First-principles data

Formula & Symmetry & System & Functional & Remark & Work function [eV] \\
\hline
AgZn₄ & Immm, orthorhombic & (0 0 1) surface, thickness t = 20.4 Å & PBEsol & - & 4.17 \\
PtIn₅ & I4/mcm, tetragonal & (1 0 0) surface, thickness t = 7.0 Å & r2SCAN & - & 4.09 \\
CrPt5 & P4/mmm & (110) surface, 3.8 Å film & LDA & - & 5.64 \\
Y₅Au₄Al & P4/mmm, tetragonal & (1 1 0) surface, thickness t = 7.5 Å & r2SCAN+SOC & - & 3.41 \\
Ti₅IrGa₂ & I4/mmm, tetragonal & (1 0 0) surface, thickness t = 9.0 Å & HSE06 & - & 4.64 \\
HRhS2 & - & P substituting for S (4-fold site) in a sheet, 1 in 16 & HSE06 & doubtful & 5.99 \\
Ir₄Al & - & (100)-oriented film, approximately 9 Å thick, {310} in cubic notation, with copper replacing the outermost iridium & PBEsol & - & 4.84 \\
V₅Cr₄Ni & P4/mmm, tetragonal & (1 1 0) surface, thickness t = 8.2 Å & PBEsol & - & 4.85 \\
BaSrCuGe & R3m, rhombohedral & (112̄0) surface, thickness t = 6.5 Å & optB88-vdW & - & 2.81 \\
Ni₂CuIn₂ & - & (112̄0)-oriented film, film thickness ~8 Å, plane indexed on the ordered lattice, Sn replacing the outermost In atoms & BLYP & - & 3.95 \\
Mn2FeAl3 & P4/mmm & (110) surface, 8.0 Å film & PBEsol & - & 4.72 \\
BaSbAs & P3m1, trigonal & (112̄0) surface, thickness t = 9.6 Å & rev-vdW-DF2 & - & 3.52 \\
HfZr₂TiN₄ & P6̄m2, hexagonal & (112̄0) surface, thickness t = 6.2 Å & EV93 & - & 3.31 \\
Ti₂CF₂ & - & neutral Vac_F in a sheet, calculated in a cell of 45 atoms & MS1 & doubtful & 4.35 \\
Y₅CuGa₄ & P4/mmm, tetragonal & (1 1 0) surface, thickness t = 9.8 Å & HISS & - & 3.45 \\
Sc₂InN & Cmcm, orthorhombic & (0 0 1) surface, thickness t = 11.2 Å & BLYP & - & 3.05 \\
La₃Rh₂AgIn₃ & P6̄2m, hexagonal & (101̄0) surface, thickness t = 6.5 Å & r2SCAN & - & 2.68 \\
Ni₂As & Fm3̄m, cubic & (1 1 1) surface, thickness t = 15.6 Å & r2SCAN & - & 4.82 \\
YCu2Zn & Pnma & (100) surface, 6.8 Å film & HSE12+SOC & - & 4.12 \\
ordered HfS₁.₅Te₀.₅ & - & neutral Vac_S (site 1 of 3) in a sheet, calculated in a cell of 36 atoms & BEEF-vdW & doubtful & 4.82 \\
ordered MoP₁.₅As₀.₅ & Cm, monoclinic & (0 1 0) surface, thickness t = 6.3 Å & HSE06 & - & 4.52 \\
LaSc₂Ga₂ & I4/mmm, tetragonal & (1 0 0) surface, thickness t = 8.8 Å & r2SCAN & - & 3.10 \\
WMoC & Pca2₁, orthorhombic & (1 0 0) surface, thickness t = 9.0 Å & PBEsol & - & 4.37 \\
PbGe₂Br₆ & - & neutral Vac_Br (next to 2 Ge and 1 Pb) in a sheet, calculated in a cell of 27 atoms & PBEsol & - & 4.74 \\
PtZn3 & I4/mmm & (100) surface, 7.5 Å film & r2SCAN & doubtful & 4.50 \\
BaCu2Sb2 & P4/nmm & (100) surface, 4.6 Å film & PBEsol & - & 3.64 \\
Mg₂YAu & Cmcm, orthorhombic & (0 0 1) surface, thickness t = 12.0 Å & LDA & - & 3.42 \\
La₂AuCu & Pmn2₁, orthorhombic & (1 1 0) surface, thickness t = 7.9 Å & LDA & - & 3.21 \\
SrCa₂Ga & P4/mmm, tetragonal & (1 1 0) surface, thickness t = 10.6 Å & HSE06 & - & 2.72 \\
WCoGe & P6̄2m, hexagonal & (101̄0) surface, thickness t = 5.2 Å & HSE12s & doubtful & 4.51 \\
CaPtAl & - & (10-10) film, about 12 Å thick (on the ordered crystal's own axes), with Mg for the outermost Ca & N12 & - & 3.46 \\
NbF4 & I4/mmm & sheet, 2 layers & rVV10 & - & 5.37 \\